DFT results

* α-gallium nitride, Mg–Zn complex (Mg_Ga–Zn_Ga), charge 0, spin 1, about Cs symmetry, nucleus: N with 2 Ga at 1.92 Å, 1 Zn at 2.08 Å and 1 Mg at 2.09 Å, with the most spin: DD-PBE0 on HSE06 geometries (remark: probably depends on the cell's size) a_iso(¹⁴N) 8.44 MHz, ¹⁴N dipolar HFCC A_dip (A∥ = A_iso + 2A_dip) 13.3 MHz, ¹⁴N quadrupole coupling constant e²qQ/h 3.77 MHz, Voronoi spin population of the atom 0.593 electrons
* wurtzite AlN in P63mc, Ca on Al's site next to Mg on Al's site, charge +1, spin 3/2, about Cs symmetry, nucleus: N with 2 Al at 1.86 to 1.87 Å, 1 Mg at 2.11 Å and 1 Ca at 2.20 Å, with the most spin: HSE06 hybrid DFT (remark: a state with opposed spins is lower; the ground state is unsure) a_iso(¹⁴N) 6.25 MHz, ¹⁴N dipolar HFCC A_dip (A∥ = A_iso + 2A_dip) 11.8 MHz, ¹⁴N quadrupole coupling constant e²qQ/h 5.83 MHz, EFG asymmetry (V_xx − V_yy)/V_zz 0.20, Voronoi spin population of the atom 0.771 electrons, local s-channel spin population (PAW-sphere projection) 0.017 electrons